DFT results

* Al1 B3 N2 Sb2 [P3m1]: DFT-PBEsol density of states within about 0.2 eV of the Fermi energy 0.155 states/eV per atom
* C4 Ge1 Si3 [Pmm2]: r²SCAN+rVV10 density of states within about 0.2 eV of the Fermi energy 0.160 states/eV per atom
* C1 N2 Ta3 [Amm2], ε_biax = +1% in the (010) plane: revPBE (remark: doubtful: the average over energy may be far from the value at the Fermi level itself, and can even change the other way) density of states within about 0.2 eV of the Fermi energy 0.220 states/eV per atom
* As1 Br1 W1 [P-6m2], at p = 3 GPa: LAK density of states within about 0.2 eV of the Fermi energy 0.641 states/eV per atom
* delta-tungsten mononitride [P-6m2]: DFT-PBEsol density of states within about 0.2 eV of the Fermi energy 0.504 states/eV per atom, Fermi-surface average of vF 7.194 10⁵ m/s
* molybdenum chromium nitride (Mo3CrN4) [P-6m2], ε_biax = -1.6% in the (0001) plane: r²SCAN+SOC density of states within about 0.2 eV of the Fermi energy 0.475 states/eV per atom, energy difference ΔE with respect to the unstrained lattice 11.41 meV/atom, average in-plane normal stress (+ tensile, − compressive) -12.50 GPa
* Ge2 Pd1 Pt3 Si2 [Pm], +1.6% [100] uniaxial strain: DFT-PBEsol density of states within about 0.2 eV of the Fermi energy 0.248 states/eV per atom, energy difference ΔE with respect to the unstrained lattice 1.796 meV/atom, axial stress under uniaxial loading (tensile positive) 2.425 GPa
* intermetallic Ti3Nb [Amm2]: DFT-PBEsol density of states within about 0.2 eV of the Fermi energy 1.577 states/eV per atom, Fermi-surface average of vF 2.661 10⁵ m/s